Formula & System & Method & Remark & e31 piezoelectric coefficient [C/m²] & e32 piezoelectric coefficient [C/m²] & e15 piezoelectric coefficient [C/m²] & e24 piezoelectric coefficient [C/m²] \\
\hline
Pca2_1 ZrO$_2$:Mg with 3.12% Mg on the cation sublattice and 1.56% compensating plus 3.12% uncompensated V_O on the O sublattice & 0 GPa, Zr$_{31}$MgO$_{61}$ quasirandom supercell, single configuration, single domain, 1-axis on the long axis, 3-axis on the polarization vector as defined from cubic fluorite & HSE06 & not checked against measurements & -0.83 & -1.15 & 0.00 & 0.91 \\